Relaxed structures from a DFT study of interstitial H near the interface of pseudomorphic Si on Si0.75Ge0.25(001)

They can include metastable forms and reference structures, such as a clean host or a free molecule. Learned potentials proposed many of the starting structures, and made any amorphous part.

A periodic cell (Ge30HSi210, net moment 1 μB), relaxed in r2SCAN:
241
Lattice="12.287 0 0 0 12.287 0 0 0 32.6992" pbc="T T T"
Si 7.994 0.606 0.692
Si 11.676 1.872 0.696
Si 3.071 3.063 0.714
Si 6.748 4.329 0.695
Ge 10.447 5.527 0.72
Si 1.852 6.749 0.713
Si 5.528 8.003 0.713
Ge 9.213 9.222 0.718
Ge 0.64 10.407 0.694
Si 4.314 11.675 0.718
Si 6.166 6.167 2.05
Ge 0.016 0.026 2.08
Si 3.696 1.228 2.073
Ge 7.38 2.466 2.077
Si 11.074 3.667 2.099
Si 2.433 4.897 2.054
Si 9.844 7.378 2.113
Si 1.245 8.56 2.101
Si 4.907 9.832 2.082
Si 8.556 11.081 2.082
Si 1.883 0.615 3.45
Si 5.522 1.814 3.444
Si 0.611 4.314 3.443
Ge 4.291 5.548 3.422
Si 7.987 6.774 3.421
Si 3.071 9.221 3.449
Si 6.736 10.45 3.446
Si 9.25 3.058 3.46
Si 11.69 7.969 3.459
Ge 10.406 11.676 3.48
Si 6.144 0.003 4.813
Ge 1.221 2.456 4.841
Ge 4.914 3.659 4.848
Ge 8.611 4.923 4.826
Si 0.005 6.133 4.828
Si 3.646 7.386 4.814
Si 7.364 8.596 4.765
Si 11.075 9.8 4.802
Si 2.488 11.075 4.797
Si 9.81 1.254 4.865
Si 7.96 0.645 6.185
Si 11.641 1.842 6.231
Si 3.058 3.075 6.244
Si 6.768 4.29 6.224
Si 10.477 5.515 6.213
Si 1.839 6.743 6.187
Ge 5.53 7.955 6.167
Ge 9.22 9.165 6.166
Ge 0.624 10.461 6.185
Si 4.3 11.72 6.163
Si 1.217 8.575 7.534
Si 12.282 0.026 7.593
Si 3.686 1.234 7.57
Si 7.367 2.46 7.572
Si 11.055 3.683 7.589
Si 2.448 4.919 7.574
Si 6.134 6.106 7.576
Si 9.81 7.315 7.57
Ge 4.923 9.872 7.55
Ge 8.613 11.076 7.566
Si 1.845 0.632 8.93
Si 5.522 1.867 8.92
Si 9.206 3.057 8.937
Si 0.614 4.303 8.94
Si 4.297 5.492 8.928
Si 7.974 6.708 8.915
Ge 11.659 7.986 8.943
Ge 3.03 9.225 8.94
Si 6.767 10.446 8.94
Si 10.467 11.68 8.963
Ge 6.164 0.02 10.303
Si 9.815 1.22 10.297
Si 1.254 2.472 10.287
Si 4.904 3.675 10.31
Si 8.559 4.886 10.285
Si 0.019 6.129 10.315
Ge 3.685 7.331 10.336
Ge 7.376 8.578 10.306
Si 11.048 9.849 10.339
Si 2.393 11.083 10.302
Si 8.014 0.625 11.7
Ge 11.689 1.81 11.664
Si 3.062 3.081 11.674
Si 6.742 4.29 11.671
Ge 10.41 5.555 11.655
Si 1.819 6.731 11.712
Si 5.54 7.941 11.71
Si 9.215 9.24 11.697
Si 0.605 10.434 11.688
Ge 4.251 11.682 11.679
Si 3.628 1.249 13.049
Si 7.375 2.465 13.028
Si 9.779 7.4 13.049
Si 1.241 8.598 13.033
Ge 11.048 3.688 13.085
Si 2.46 4.904 13.058
Si 6.139 6.113 13.064
Ge 4.912 9.796 13.086
Si 8.597 11.067 13.06
Si -0.001 12.243 13.071
Si 1.832 0.575 14.415
Ge 5.505 1.846 14.412
Si 9.163 3.085 14.425
Si 0.643 4.291 14.422
Si 4.292 5.524 14.427
Si 7.967 6.757 14.421
Ge 11.652 8.012 14.408
Si 3.038 9.186 14.45
Si 6.778 10.45 14.442
Si 10.437 11.657 14.415
Ge 9.796 1.225 15.796
Ge 1.23 2.434 15.808
Si 4.904 3.708 15.808
Si 8.571 4.914 15.777
Ge 0.006 6.122 15.817
Si 3.679 7.359 15.796
Si 7.365 8.596 15.784
Si 11.033 9.854 15.807
Si 2.442 11.039 15.789
Si 6.112 12.265 15.792
Si 10.399 5.487 17.146
Si 5.522 7.988 17.145
Si 9.197 9.207 17.145
Si 4.276 11.66 17.149
Si 7.917 0.606 17.154
Si 11.654 1.836 17.196
Si 3.092 3.077 17.18
Si 6.747 4.307 17.153
Si 1.867 6.761 17.189
Si 0.598 10.447 17.15
Si 3.688 1.221 18.516
Si 7.356 2.46 18.51
Si 11.041 3.68 18.53
Si 2.456 4.911 18.532
Si 6.129 6.145 18.508
Si 9.793 7.338 18.474
Si 1.22 8.612 18.513
Si 4.896 9.824 18.508
Si 8.547 11.054 18.482
Si 12.283 12.274 18.524
Si 11.642 7.923 19.801
Si 10.38 11.699 19.807
Si 1.841 0.619 19.873
Si 5.527 1.842 19.874
Si 9.201 3.062 19.874
Si 0.605 4.301 19.873
Si 4.297 5.528 19.876
Si 7.968 6.751 19.864
Si 3.061 9.213 19.875
Si 6.737 10.437 19.869
Si 10.712 9.711 20.971
Si 6.179 0.01 21.222
Si 9.836 1.226 21.23
Si 1.237 2.463 21.226
Si 4.916 3.686 21.227
Si 8.588 4.91 21.22
Si 12.271 6.141 21.228
Si 3.663 7.367 21.226
Si 7.312 8.579 21.218
Si 2.551 11.093 21.221
H 11.979 10.143 21.897
Si 8.007 0.618 22.582
Si 11.686 1.846 22.573
Si 3.077 3.079 22.582
Si 6.756 4.299 22.582
Si 10.432 5.523 22.574
Si 1.83 6.758 22.575
Si 5.492 7.975 22.584
Si 9.122 9.182 22.584
Si 4.357 11.695 22.59
Si 0.963 10.563 22.833
Si 3.699 1.242 23.937
Si 7.382 2.458 23.934
Si 11.064 3.687 23.931
Si 2.46 4.921 23.933
Si 6.142 6.143 23.933
Si 9.832 7.367 23.928
Si 4.926 9.832 23.936
Si 8.611 11.062 23.931
Si 0.03 0.064 23.996
Si 1.284 8.571 23.995
Si 1.875 0.652 25.325
Si 5.541 1.849 25.288
Si 9.224 3.071 25.285
Si 0.619 4.308 25.286
Si 4.306 5.531 25.289
Si 7.991 6.757 25.284
Si 11.672 7.995 25.286
Si 3.113 9.213 25.323
Si 6.771 10.443 25.288
Si 10.454 11.67 25.288
Si 6.15 0.001 26.637
Si 9.839 1.231 26.639
Si 4.924 3.691 26.64
Si 8.607 4.914 26.637
Si 0.007 6.151 26.637
Si 7.387 8.6 26.638
Si 11.07 9.834 26.644
Si 2.471 11.068 26.648
Si 1.249 2.489 26.666
Si 3.717 7.367 26.662
Si 7.992 0.616 27.989
Si 11.684 1.852 27.994
Si 3.091 3.092 28.009
Si 6.765 4.302 27.992
Si 10.45 5.53 27.988
Si 1.855 6.766 27.991
Si 5.555 7.982 28.002
Si 9.225 9.219 27.992
Si 0.628 10.451 27.993
Si 4.311 11.679 27.999
Si 0.012 0.006 29.341
Si 3.696 1.238 29.349
Si 7.375 2.457 29.343
Si 11.064 3.691 29.349
Si 9.834 7.371 29.339
Si 1.242 8.608 29.342
Si 4.929 9.828 29.339
Si 8.608 11.064 29.343
Si 2.471 4.932 29.351
Si 6.154 6.14 29.351
Si 1.852 0.618 30.697
Si 5.534 1.848 30.706
Si 9.216 3.071 30.695
Si 0.628 4.308 30.694
Si 4.308 5.54 30.708
Si 7.991 6.759 30.693
Si 11.68 7.984 30.68
Si 3.091 9.214 30.692
Si 6.763 10.448 30.693
Si 10.455 11.683 30.688
Si 1.236 2.463 32.047
Si 8.583 4.912 32.036
Si 0.025 6.156 32.039
Si 7.351 8.597 32.037
Si 11.061 9.828 32.013
Si 2.501 11.065 32.033
Si 6.15 0 32.053
Si 9.838 1.231 32.051
Si 4.909 3.691 32.058
Si 3.692 7.379 32.065

A periodic cell (Ge30HSi210, charge -1), relaxed in r2SCAN:
241
Lattice="12.287 0 0 0 12.287 0 0 0 32.6992" pbc="T T T"
Si 7.987 0.602 0.689
Si 11.67 1.87 0.694
Si 3.065 3.059 0.712
Si 6.741 4.325 0.691
Ge 10.439 5.525 0.716
Si 1.846 6.746 0.71
Si 5.519 7.997 0.708
Ge 9.205 9.219 0.715
Ge 0.633 10.404 0.692
Si 4.308 11.671 0.716
Si 6.161 6.164 2.049
Ge 0.012 0.025 2.08
Si 3.692 1.225 2.073
Ge 7.377 2.464 2.075
Si 11.069 3.666 2.098
Si 2.429 4.895 2.054
Si 9.84 7.376 2.112
Si 1.241 8.559 2.101
Si 4.902 9.828 2.08
Si 8.551 11.079 2.081
Si 5.519 1.813 3.445
Si 0.607 4.315 3.443
Ge 4.287 5.547 3.423
Si 7.984 6.773 3.422
Si 6.732 10.448 3.446
Si 1.88 0.615 3.451
Si 9.246 3.058 3.46
Si 11.687 7.969 3.46
Si 3.067 9.22 3.451
Ge 10.402 11.675 3.481
Si 6.143 0.003 4.815
Ge 1.22 2.457 4.843
Ge 8.611 4.923 4.828
Si 0.004 6.135 4.831
Si 3.645 7.387 4.817
Si 7.363 8.596 4.767
Si 11.074 9.8 4.805
Si 2.487 11.076 4.801
Si 9.809 1.256 4.868
Ge 4.914 3.659 4.851
Si 7.96 0.647 6.189
Si 11.64 1.844 6.236
Si 3.057 3.078 6.248
Si 6.768 4.293 6.228
Si 10.478 5.517 6.217
Si 1.839 6.746 6.191
Ge 5.53 7.959 6.171
Ge 9.219 9.166 6.17
Ge 0.624 10.464 6.19
Si 4.299 11.723 6.168
Si 1.22 8.579 7.542
Si 12.285 0.03 7.601
Si 3.687 1.238 7.576
Si 7.369 2.463 7.577
Si 11.059 3.686 7.595
Si 2.451 4.923 7.58
Si 6.137 6.11 7.581
Si 9.813 7.317 7.576
Ge 4.925 9.877 7.558
Ge 8.616 11.079 7.573
Si 1.848 0.638 8.94
Si 5.523 1.874 8.928
Si 9.208 3.06 8.944
Si 0.618 4.307 8.948
Si 4.301 5.499 8.934
Si 7.978 6.712 8.922
Ge 3.033 9.23 8.95
Si 6.771 10.452 8.949
Ge 11.662 7.989 8.952
Si 10.47 11.685 8.973
Ge 6.167 0.028 10.312
Si 9.821 1.227 10.308
Si 1.262 2.479 10.3
Si 4.91 3.684 10.319
Si 8.564 4.889 10.293
Si 0.025 6.133 10.324
Ge 3.692 7.338 10.347
Ge 7.383 8.583 10.314
Si 2.399 11.09 10.315
Si 11.054 9.855 10.35
Si 8.017 0.637 11.71
Ge 11.695 1.819 11.678
Si 3.071 3.093 11.688
Si 6.747 4.3 11.683
Ge 10.416 5.557 11.663
Si 1.825 6.738 11.723
Si 5.55 7.947 11.721
Si 9.222 9.245 11.708
Si 0.612 10.44 11.7
Ge 4.258 11.688 11.695
Si 7.385 2.478 13.044
Si 1.248 8.605 13.047
Si 3.645 1.263 13.063
Ge 11.062 3.699 13.105
Si 2.468 4.917 13.076
Si 6.145 6.121 13.081
Si 9.791 7.402 13.058
Ge 4.922 9.799 13.102
Si 8.601 11.078 13.066
Si 0.009 12.252 13.083
Si 1.847 0.594 14.422
Ge 5.523 1.852 14.438
Si 9.174 3.1 14.443
Si 0.651 4.318 14.448
Si 4.295 5.546 14.448
Si 7.98 6.764 14.432
Ge 11.662 8.006 14.422
Si 10.439 11.669 14.418
Si 3.051 9.181 14.463
Si 6.791 10.454 14.458
Ge 9.811 1.238 15.808
Ge 1.237 2.451 15.819
Si 4.909 3.721 15.822
Si 8.591 4.932 15.803
Si 3.655 7.358 15.837
Si 7.382 8.6 15.801
Si 11.041 9.863 15.797
Si 2.458 11.05 15.775
Si 6.137 12.265 15.822
Ge 0.051 6.15 15.864
Si 5.53 7.985 17.142
Si 0.6 10.492 17.105
Si 7.954 0.6 17.189
Si 11.662 1.854 17.209
Si 3.097 3.094 17.197
Si 6.757 4.315 17.166
Si 10.423 5.522 17.172
Si 9.217 9.216 17.165
Si 4.288 11.657 17.161
Si 1.844 6.885 17.292
Si 3.694 1.226 18.518
Si 7.365 2.463 18.52
Si 11.046 3.698 18.534
Si 2.45 4.948 18.517
Si 6.13 6.15 18.52
Si 9.806 7.357 18.518
Si 4.94 9.819 18.512
Si 8.603 11.055 18.531
Si 0.005 12.281 18.52
Si 1.144 8.872 18.721
H 0.701 10.165 19.703
Si 1.851 0.602 19.866
Si 5.532 1.833 19.877
Si 9.209 3.067 19.879
Si 0.62 4.294 19.871
Si 4.296 5.517 19.875
Si 7.968 6.758 19.873
Si 11.62 7.94 19.895
Si 3.143 9.213 19.901
Si 6.766 10.439 19.876
Si 10.455 11.66 19.87
Si 9.829 1.216 21.221
Si 1.234 2.446 21.214
Si 4.915 3.678 21.225
Si 8.594 4.914 21.225
Si 12.277 6.118 21.23
Si 3.705 7.356 21.233
Si 7.369 8.598 21.236
Si 11.064 9.815 21.217
Si 2.464 11.047 21.219
Si 6.147 12.28 21.231
Si 7.99 0.606 22.579
Si 11.676 1.834 22.57
Si 3.069 3.068 22.575
Si 6.755 4.295 22.58
Si 10.438 5.517 22.584
Si 1.839 6.759 22.57
Si 5.532 7.98 22.59
Si 9.216 9.22 22.58
Si 0.618 10.434 22.565
Si 4.296 11.679 22.579
Si 3.691 1.231 23.933
Si 7.373 2.451 23.929
Si 11.055 3.673 23.93
Si 2.454 4.915 23.923
Si 6.147 6.138 23.938
Si 9.825 7.369 23.928
Si 1.226 8.601 23.928
Si 4.915 9.833 23.929
Si 8.595 11.052 23.937
Si 0.001 12.275 23.924
Si 1.842 0.614 25.276
Si 5.53 1.843 25.284
Si 9.215 3.061 25.284
Si 0.613 4.298 25.277
Si 4.297 5.525 25.279
Si 7.992 6.749 25.286
Si 11.67 7.981 25.278
Si 3.071 9.214 25.277
Si 6.753 10.441 25.286
Si 10.444 11.669 25.28
Si 9.828 1.222 26.639
Si 1.228 2.456 26.631
Si 4.915 3.685 26.634
Si 8.601 4.905 26.637
Si 12.284 6.139 26.632
Si 3.685 7.371 26.628
Si 7.374 8.596 26.633
Si 11.058 9.825 26.631
Si 2.456 11.058 26.628
Si 6.138 12.284 26.636
Si 7.981 0.61 27.987
Si 11.674 1.843 27.987
Si 3.072 3.071 27.984
Si 6.755 4.295 27.988
Si 10.442 5.521 27.986
Si 1.843 6.757 27.98
Si 5.529 7.98 27.979
Si 9.215 9.213 27.985
Si 0.615 10.442 27.98
Si 4.295 11.672 27.987
Si 3.684 1.23 29.341
Si 7.365 2.451 29.341
Si 11.058 3.683 29.346
Si 2.458 4.916 29.334
Si 6.136 6.139 29.336
Si 9.824 7.365 29.333
Si 1.231 8.601 29.334
Si 4.916 9.823 29.328
Si 8.599 11.057 29.34
Si 0.004 12.285 29.334
Si 1.843 0.613 30.692
Si 5.523 1.841 30.7
Si 9.208 3.065 30.691
Si 0.621 4.302 30.69
Si 4.295 5.529 30.696
Si 7.976 6.757 30.683
Si 11.671 7.98 30.676
Si 3.08 9.208 30.686
Si 6.752 10.442 30.686
Si 10.447 11.678 30.683
Si 9.832 1.227 32.049
Si 1.23 2.458 32.045
Si 8.573 4.91 32.028
Si 0.019 6.152 32.035
Si 7.342 8.592 32.032
Si 11.055 9.824 32.01
Si 2.494 11.06 32.03
Si 6.142 12.281 32.048
Si 4.901 3.686 32.053
Si 3.683 7.37 32.056

A periodic cell (Ge30HSi210, charge -1), relaxed in r2SCAN:
241
Lattice="12.287 0 0 0 12.287 0 0 0 32.6992" pbc="T T T"
Si 7.987 0.606 0.69
Si 11.67 1.873 0.695
Si 3.065 3.063 0.713
Si 6.741 4.329 0.692
Ge 10.439 5.529 0.716
Si 1.845 6.749 0.711
Si 5.519 8 0.709
Ge 9.205 9.222 0.716
Ge 0.633 10.408 0.693
Si 4.308 11.674 0.717
Si 6.161 6.167 2.049
Ge 0.012 0.028 2.081
Si 3.692 1.228 2.074
Ge 7.376 2.467 2.076
Si 11.069 3.669 2.099
Si 2.429 4.898 2.055
Si 9.84 7.379 2.113
Si 1.241 8.561 2.101
Si 4.902 9.83 2.081
Si 8.551 11.082 2.081
Si 5.519 1.815 3.446
Si 0.608 4.316 3.444
Ge 4.288 5.549 3.424
Si 7.984 6.774 3.422
Si 6.733 10.45 3.446
Si 1.88 0.616 3.452
Si 9.247 3.059 3.46
Si 11.687 7.969 3.461
Si 3.068 9.221 3.451
Ge 10.403 11.676 3.481
Si 6.144 0.004 4.816
Ge 1.222 2.458 4.844
Ge 8.611 4.924 4.829
Si 0.005 6.135 4.832
Si 3.646 7.388 4.818
Si 7.363 8.596 4.767
Si 11.074 9.801 4.805
Si 2.488 11.076 4.801
Si 9.81 1.256 4.868
Ge 4.915 3.66 4.852
Si 7.961 0.647 6.189
Si 11.642 1.843 6.236
Si 6.769 4.293 6.229
Si 10.479 5.516 6.218
Si 1.84 6.745 6.193
Ge 5.531 7.958 6.173
Ge 9.22 9.165 6.17
Ge 0.625 10.462 6.19
Si 4.3 11.722 6.168
Si 3.059 3.077 6.25
Si 1.22 8.577 7.543
Si -0.001 0.028 7.599
Si 3.69 1.236 7.577
Si 7.372 2.463 7.578
Si 11.061 3.684 7.595
Si 2.452 4.921 7.582
Si 6.138 6.109 7.583
Si 9.813 7.316 7.576
Ge 4.926 9.876 7.559
Ge 8.616 11.077 7.571
Si 1.85 0.634 8.938
Si 5.528 1.871 8.928
Si 9.213 3.058 8.944
Si 4.302 5.495 8.938
Si 7.979 6.711 8.923
Si 6.771 10.452 8.95
Si 0.62 4.303 8.951
Ge 11.663 7.986 8.952
Ge 3.034 9.227 8.951
Si 10.471 11.68 8.969
Ge 6.174 0.028 10.316
Si 9.823 1.22 10.305
Si 1.263 2.472 10.3
Si 4.912 3.677 10.321
Si 8.571 4.889 10.292
Si 0.026 6.13 10.326
Ge 3.693 7.334 10.349
Ge 7.381 8.583 10.315
Si 11.055 9.851 10.349
Si 2.4 11.088 10.314
Si 8.027 0.63 11.717
Ge 11.698 1.803 11.675
Si 3.074 3.079 11.69
Si 6.756 4.293 11.677
Ge 10.418 5.558 11.669
Si 1.825 6.734 11.725
Si 5.549 7.947 11.725
Si 9.221 9.245 11.707
Si 0.612 10.436 11.7
Ge 4.26 11.689 11.69
Si 7.394 2.474 13.044
Si 1.249 8.602 13.048
Si 3.64 1.248 13.073
Ge 11.058 3.683 13.093
Si 2.469 4.905 13.07
Si 6.158 6.114 13.071
Si 9.79 7.408 13.061
Ge 4.92 9.806 13.1
Si 8.613 11.071 13.076
Si 0.011 12.241 13.09
Si 1.847 0.561 14.441
Ge 5.529 1.848 14.43
Si 9.18 3.096 14.45
Si 0.649 4.283 14.429
Si 4.312 5.523 14.427
Si 7.98 6.765 14.436
Ge 11.655 8.031 14.425
Si 10.456 11.646 14.44
Si 3.045 9.202 14.462
Si 6.791 10.455 14.455
Ge 9.816 1.226 15.811
Ge 1.243 2.43 15.819
Si 4.915 3.71 15.819
Si 8.595 4.934 15.808
Ge 0.013 6.125 15.804
Si 3.699 7.362 15.779
Si 7.378 8.605 15.801
Si 2.421 11.025 15.832
Si 6.139 12.267 15.818
Si 11.084 9.869 15.856
Si 1.895 6.724 17.138
Si 4.288 11.657 17.149
Si 7.953 0.601 17.191
Si 11.67 1.833 17.212
Si 3.107 3.069 17.194
Si 6.757 4.315 17.164
Si 10.424 5.524 17.185
Si 5.53 7.991 17.153
Si 9.216 9.223 17.156
Si 0.65 10.339 17.258
Si 3.697 1.212 18.517
Si 7.363 2.465 18.521
Si 11.05 3.686 18.536
Si 2.462 4.913 18.525
Si 6.132 6.148 18.522
Si 9.798 7.383 18.518
Si 4.934 9.844 18.512
Si 8.606 11.055 18.53
Si 0.015 12.252 18.51
Si 1.321 8.347 18.726
H 1.746 7.055 19.721
Si 1.839 0.628 19.867
Si 5.526 1.845 19.878
Si 9.203 3.079 19.88
Si 0.608 4.321 19.872
Si 4.291 5.541 19.876
Si 7.968 6.763 19.874
Si 11.602 7.995 19.897
Si 3.129 9.265 19.902
Si 6.767 10.444 19.877
Si 10.451 11.685 19.87
Si 6.146 0.003 21.227
Si 9.825 1.235 21.224
Si 1.221 2.472 21.215
Si 4.911 3.696 21.223
Si 8.593 4.924 21.231
Si 12.282 6.163 21.219
Si 3.677 7.388 21.222
Si 7.366 8.603 21.237
Si 11.036 9.848 21.232
Si 2.468 11.091 21.23
Si 7.987 0.616 22.581
Si 11.67 1.85 22.574
Si 3.063 3.085 22.573
Si 6.752 4.305 22.579
Si 10.446 5.527 22.577
Si 1.836 6.773 22.57
Si 5.524 7.981 22.583
Si 9.207 9.222 22.588
Si 0.615 10.448 22.568
Si 4.304 11.688 22.588
Si 12.285 0.003 23.923
Si 3.685 1.245 23.932
Si 7.37 2.461 23.93
Si 11.049 3.688 23.932
Si 2.45 4.931 23.926
Si 6.147 6.148 23.937
Si 9.826 7.37 23.929
Si 1.226 8.607 23.93
Si 4.916 9.834 23.929
Si 8.594 11.062 23.94
Si 1.839 0.623 25.278
Si 5.526 1.852 25.284
Si 9.212 3.07 25.286
Si 0.61 4.306 25.278
Si 4.297 5.534 25.278
Si 7.989 6.759 25.287
Si 11.668 7.992 25.279
Si 3.069 9.225 25.277
Si 6.75 10.45 25.288
Si 10.443 11.678 25.283
Si 6.136 0.007 26.637
Si 9.826 1.231 26.64
Si 1.225 2.466 26.632
Si 4.913 3.694 26.634
Si 8.599 4.914 26.638
Si 12.283 6.149 26.632
Si 3.683 7.38 26.627
Si 7.371 8.604 26.634
Si 11.055 9.834 26.634
Si 2.456 11.068 26.63
Si 7.98 0.617 27.988
Si 11.672 1.85 27.989
Si 3.071 3.078 27.984
Si 6.754 4.303 27.988
Si 10.442 5.529 27.986
Si 1.842 6.765 27.98
Si 5.526 7.988 27.98
Si 9.212 9.221 27.987
Si 0.614 10.45 27.981
Si 4.294 11.68 27.988
Si 0.003 0.005 29.335
Si 3.683 1.237 29.342
Si 7.365 2.458 29.342
Si 11.057 3.691 29.346
Si 2.457 4.923 29.334
Si 6.134 6.146 29.336
Si 9.822 7.372 29.333
Si 1.23 8.608 29.334
Si 4.914 9.83 29.33
Si 8.597 11.064 29.341
Si 1.843 0.618 30.693
Si 5.523 1.847 30.701
Si 9.208 3.071 30.692
Si 0.621 4.308 30.69
Si 4.294 5.534 30.696
Si 7.975 6.762 30.683
Si 11.67 7.985 30.676
Si 3.079 9.213 30.687
Si 6.75 10.447 30.688
Si 10.446 11.683 30.685
Si 6.141 -0.001 32.049
Si 9.831 1.232 32.05
Si 1.23 2.463 32.046
Si 8.573 4.915 32.029
Si 0.018 6.157 32.035
Si 7.341 8.597 32.033
Si 11.054 9.829 32.011
Si 2.494 11.065 32.031
Si 4.901 3.691 32.054
Si 3.682 7.375 32.056
